Computed values

The etch step (*Si)GeF3 + *Ge-F → *Si + *Ge + GeF4(g) (GeF4 leaving, with a neighbour's F; once the site has reacted with 2 F2) on F/Si0.5Ge0.5(100)-(2×1) at a coverage of one F on each dimer atom (at the Ge that starts bonded to F at 1.70, F at 1.76, F at 1.76, F at 2.27 and Si at 2.37 Å, whose 2.37 Å bond breaks, 1.22 nm² cell) was studied in HSE06-D3(BJ)//r2SCAN+rVV10 (remark: r2SCAN+rVV10 missed its lab check on barriers; a higher saddle may lie on the way; one random arrangement of the alloy; the saddle covers only a later part of the step), where its activation energy equals 1.64 eV and its overall activation barrier including desorption (largest uphill energy difference from any state to a later one) equals 1.64 eV.

Within r2SCAN-D4//rev-vdW-DF2, solid Mo(C6H8N)3 (C6H8N has SMILES Cc1ccc(C)[n-]1) (molecular crystal, space group P21/c, 8 formula units per primitive cell) (remark: the same calculation in rev-vdW-DF2 missed its lab check on differences between like compounds) is found to have a static energy of sublimation ΔE_sub, phonons and molecular vibrations excluded of 115.7 kJ/mol, a ΔH_sub(298 K) estimated as ΔE_static − 2RT of 110.8 kJ/mol and a D4 dispersion contribution to the static sublimation energy of 72.8 kJ/mol.